Calculated properties

Calculations on a single gas-phase pair of neutral O and Ta atoms (lowest-energy electronic solution found) with scalar-relativistic r2SCAN yield an energy of the next electron configuration found above the lowest (0.5 Å apart) of 0.39 eV, an energy of the next electron configuration found above the lowest (0.6 Å apart) of 0.70 eV, an energy of the next electron configuration found above the lowest (0.7 Å apart) of 0.84 eV, an energy of the next electron configuration found above the lowest (0.8 Å apart) of 0.54 eV, an energy of the next electron configuration found above the lowest (0.9 Å apart) of 0.81 eV and an energy of the next electron configuration found above the lowest (1 Å apart) of 0.76 eV.